Calculated properties

Rb2Cd5As4 in Cmcm by r2SCAN+rVV10 => computed VBM–CBM gap 0.19 eV